Computed values

When K₂Bi₂SeS₃ (No. 1) is calculated with HSE06, the theoretical E_gap is 1.90 eV. We ran r2SCAN+rVV10 on the strontium palladium arsenide Sr₂Pd₂As (No. 12) and found that its unscreened intraband plasma energy is 2.31 eV, its lowest principal unscreened plasma frequency is 1.00 eV, its lowest bulk plasmon energy is 10.92 eV, its fraction of incident sunlight absorbed by an opaque specimen is 52 %, its visible transmittance T_vis at a film thickness of 10 nm is 37 % and its spectral width of the indefinite-permittivity range is 0.06 eV. We ran r2SCAN+U shifted to the HSE06 gap on the cerium niobium oxide Ce₃NbO₇ (No. 63) and found that its refractive index extrapolated to infinite wavelength is 2.10, its electronic part of the relative permittivity (εel) is 4.41, its RI at 589 nm is 2.24, its zero-frequency electronic birefringence Δn(0) is 0.028, its birefringence at a wavelength of 589 nm is 0.075 and its absorption threshold for vertical transitions at α = 1 μm⁻¹ is 2.08 eV. We ran r2SCAN on the neodymium silver silicide NdAg₂Si₂ (No. 139) and found that its unscreened intraband plasma energy is 4.49 eV, its lowest principal unscreened plasma frequency is 4.31 eV, its lowest bulk plasmon energy is 14.47 eV, its fraction of incident sunlight absorbed by an opaque specimen is 47 %, its visible transmittance T_vis at a film thickness of 10 nm is 31 % and its spectral width of the indefinite-permittivity range is 0.00 eV.